DFT results

Task: estimate the DFT (PBE) result for Nb2O2F3 [C2/c].
Answer: largest atomic moment 0.21 μB, magnetisation 0.00 T, size of the spin polarisation at Fermi level 0.0 % and lead of parallel spins over the best other order -2 meV per magnetic atom

Q: What does DFT (PBEsol) give for arsenic [P2/m]?
A: The density is 5.91 g/cm³ and the states at Fermi level is 0.11 per eV per atom.
Experiment gives As (gray, rhombohedral, R-3m) a density of 5720 kg/m³ (293 K).

Task: estimate the r2SCAN meta-GGA result for KAgBi2O4 [C2].
Answer: magnetic moment 0.00 μB/atom

Task: estimate the r2SCAN+rVV10 result for AcTe$_{2}$Tl [Fm$\bar{3}$m].
Answer: computed band gap 1.01 eV

Task: estimate the r2SCAN+U result for Li$_{16}$Mn$_{6}$O$_{23}$Se [Cm] (remark: the magnetic order is undecided).
Answer: magnetic moment 0.39 μB/atom

Q: What does r2SCAN+rVV10 give for Be$_{6}$F$_{17}$K$_{3}$Li$_{2}$ [R$\bar{3}$]?
A: The magnetic moment is 0.00 μB/atom.

Q: What does r2SCAN meta-GGA give for AgAlGd [P$\bar{6}$2m]?
A: The volume is 21.6 Å³/atom.

Task: estimate the r2SCAN meta-GGA result for IrMnRh [P4mm].
Answer: largest atomic moment 3.53 μB, magnetisation 0.00 T, size of the spin polarisation at Fermi level 0.0 % and lead of parallel spins over the best other order -341 meV per magnetic atom

Q: What does r2SCAN meta-GGA give for MgNi2 [P63/mmc]?
A: The largest atomic moment is 0.52 μB, the magnetisation is 0.22 T, the size of the spin polarisation at Fermi level is 57 % and the lead of parallel spins over the best other order is 2 meV per magnetic atom.

Task: estimate the r2SCAN+rVV10 result for KLiTe [P4/nmm].
Answer: density 3.27 g/cm³, energy above competing phases -69 meV/atom and cohesive energy 2.94 eV/atom

Task: estimate the r2SCAN meta-GGA result for Er3Au [Pnma].
Answer: volume 27.1 Å³/atom

Q: What does r2SCAN meta-GGA give for GaLuMn$_{6}$Sn$_{5}$ [P$\bar{6}$m2]?
A: The density is 7.97 g/cm³, the energy above competing phases is 10 meV/atom, the cohesive energy is 3.48 eV/atom and the states at Fermi level is 0.61 per eV per atom.